## Ir4SbAs3S4 (R3)
PBE0 results
remark: doubtful: it includes the strain energy of another functional's geometry
energy of mixing from IrSbS and IrAsS in the P213 structure: 27.51 meV/atom

## intermetallic La3Zn2Ga (P4/mmm), Li_{Zn} defect, 1 in every 8 substituted
PBEsol results
remark: doubtful
substitution energy: 0.63 eV

## Y2Ge2O7 (C2/m)
AM05 results
energy of formation: -2.54 eV/atom

## intermetallic Zr2Ir3In2 (R-3m)
r2SCAN results
energy of formation: -0.73 eV/atom

## intermetallic TaWMo2(010) surface (Imm2), thickness t = 4.5 Å
r2SCAN results
work function: 4.53 eV

## Li2MnTeO6 (C2)
HISS results
largest spin moment on one atom: 2.774 μB

## intermetallic Sr5Al5Sn (P-6m2), Hg_{Al} defect (3-fold site), 1 in every 20 substituted
optB88-vdW results
remark: doubtful: it includes the strain energy of another functional's geometry
substitution energy: -0.10 eV

## MnCoPt6 (P4/mmm)
r2SCAN results
remark: not the ground state
lattice constant a: 3.889 Å
lattice constant c: 7.792 Å

## ordered Mg0.125Cd0.875S0.5Se0.5 (P1), In_{Cd} defect (site 2 of 7), 1 in every 14 substituted
r2SCAN results
computed widest gap near the Fermi level: 1.311 eV
computed gap between filled and empty levels: 0.000 eV

## titanium ruthenium silicide (TiRu5Si4) (P4/mmm), (101) surface plane, thickness t = 11.5 Å
HSE06 results
remark: doubtful: it includes the strain energy of another functional's geometry
surface energy: 2.80 J/m2

## ordered In0.8Al0.2As0.6Sb0.4 (Cm)
PBEsol results
volume: 29.4 Å³/atom

## TaMo3CN (Imm2), (100) surface, 8.5 Å film
PBEsol results
computed band gap: 0.00 eV